1. bare (110)-oriented molybdenum surface, surface Mo atom (bonded to 10 Mo, and to O of the adsorbate; 0.1 Å above the adsorbate-free surface's top heavy atom; one of 3 alike) beside intact adsorbed Si(OEt)4, coverage 0.89 × 10¹⁴ cm⁻²: r2SCAN ΔSCF on r2SCAN+rVV10 geometries (remark: its lab check passed, but had no case like this; partly dissociated, with a bond stretched by over 18%) Mo 3d5/2 binding energy (referenced to the Fermi level, calibrated to one measured line) 227.86 eV, ΔEB(Mo 3d5/2) relative to the substrate line -0.04 eV, initial-state term of ΔEB(Mo 3d5/2) relative to the substrate line 0.10 eV, final-state term of ΔEB(Mo 3d5/2) relative to the substrate peak -0.14 eV